| compound | symmetry | system | method | HSE06+SOC band gap of the bands used [eV] |
|---|---|---|---|---|
| HgZnS2 (mercury zinc sulfide) | R3m, No. 160 | - | r2SCAN's bands fitted to HSE06's (with spin-orbit coupling) | 1.38 |
| TiGeO3 | R-3 | - | r2SCAN's bands fitted to HSE06's (with spin-orbit coupling) | 1.93 |
| Sr3In2P4 (strontium indium phosphide) | Pnnm, No. 58 | - | r2SCAN's bands fitted to HSE06's (with spin-orbit coupling) | 1.33 |
| In2Sb4S9 | P-3c1, No. 165 | - | r2SCAN's bands fitted to HSE06's (with spin-orbit coupling) | 0.55 |
| MgCN2 | R-3m, No. 166 | - | r2SCAN's bands fitted to HSE06's (with spin-orbit coupling) | 5.08 |
| Zn2OSe | I-42d, No. 122 | - | r2SCAN's bands fitted to HSE06's (with spin-orbit coupling) | 1.74 |
| Zn2TeS | Cm, No. 8 | - | r2SCAN's bands fitted to HSE06's (with spin-orbit coupling) | 2.01 |
| Zn3Se2S | Cc, No. 9 | - | r2SCAN's bands fitted to HSE06's (with spin-orbit coupling) | 2.58 |
| BaInGeH | P3m1, No. 156 | - | r2SCAN's bands fitted to HSE06's (with spin-orbit coupling) | 0.69 |
| KBaPSe4 | Pnma, No. 62 | - | r2SCAN's bands fitted to HSE06's (with spin-orbit coupling) | 2.04 |
| NaCuSe2 (sodium copper selenide) | P21/c, No. 14 | temperature: 600, bands: hse06, carriers: electrons, doping: 19 | r2SCAN's bands fitted to HSE06's (with spin-orbit coupling) | 0.95 |
| AgHg2AlTe4 | I-42m | - | r2SCAN's bands fitted to HSE06's (with spin-orbit coupling) | 0.74 |
| Be4Te3Se | I-42m | temperature: 900, bands: hse06, carriers: electrons, doping: 19 | r2SCAN's bands fitted to HSE06's (with spin-orbit coupling) | 2.46 |
| Cd3SeS2 | Cmc21, No. 36 | temperature: 600, bands: hse06, carriers: electrons, doping: 19 | r2SCAN's bands fitted to HSE06's (with spin-orbit coupling) | 1.94 |
| AgCd2GaSe2S2 | Cm, No. 8 | - | r2SCAN's bands fitted to HSE06's (with spin-orbit coupling) | 0.96 |
| Zn2Si2SbAs3 | C2, No. 5 | - | r2SCAN's bands fitted to HSE06's (with spin-orbit coupling) | 1.29 |
| wurtzite-stannite Cu2HgGeS4 | Pmn21, No. 31 | temperature: 300, bands: hse06, carriers: holes, doping: 19 | r2SCAN's bands fitted to HSE06's (with spin-orbit coupling) | 1.18 |
| Ga4GeSb2Te | I-4, No. 82 | temperature: 900, bands: hse06, carriers: electrons, doping: 19 | r2SCAN's bands fitted to HSE06's (with spin-orbit coupling) | 0.85 |
| CaBiO3 (calcium bismuth oxide) | R3, No. 146 | - | r2SCAN's bands fitted to HSE06's (with spin-orbit coupling) | 2.80 |
| Mg2GeSe4 | Pnma | - | r2SCAN's bands fitted to HSE06's (with spin-orbit coupling) | 2.30 |
| La3Au3Sb4 (lanthanum gold antimonide) | I-43d, No. 220 | - | r2SCAN's bands fitted to HSE06's (with spin-orbit coupling) | 0.77 |
| CdSbP | C2, No. 5 | - | r2SCAN's bands fitted to HSE06's (with spin-orbit coupling) | 0.69 |
| Ag2BeGeO4 | I-4, No. 82 | - | r2SCAN's bands fitted to HSE06's (with spin-orbit coupling) | 2.14 |
| Ag2ZnSiTe4 | I-4, No. 82 | - | r2SCAN's bands fitted to HSE06's (with spin-orbit coupling) | 1.37 |